| crystal | system | functional | remark | isotropic ⁸⁹Y hyperfine coupling a [MHz] | axial ⁸⁹Y hyperfine coupling b (A∥ = a + 2b) [MHz] |
|---|---|---|---|---|---|
| cubic yttria | N on the O site complexed with Ge on the Y site, charge +3, spin 1/2, on the Y site with 6 O at a mean 2.28 Å, about C1 symmetry, nucleus: Y with 5 O at 2.16 to 2.28 Å, 3.27 Å from the atom with the most spin | r²SCAN on HSE06 geometries | the isotropic part lacks core polarization | -0.44 | -0.36 |